First-principles data

## atomic Cl adsorbed on Si-terminated CoSi2(111) precovered with 9.0 Cl per nm², 1.12 nm² cell
rev-vdW-DF2 results
remark: the surface itself rearranges; the layer rearranges into a higher form than its reference, and a lower one may exist; may include a further rebuilding of the surface
shortest interfacial Cl–Si bond, adsorbate Cl to surface Si: 2.07 Å

## atomic Cl on Si-terminated NiSi2(111) with 10.4 Si per nm² preadsorbed, lateral cell area: 1.15 nm²
rev-vdW-DF2 results
shortest interfacial Cl–Si bond, adsorbate Cl to surface Si: 2.08 Å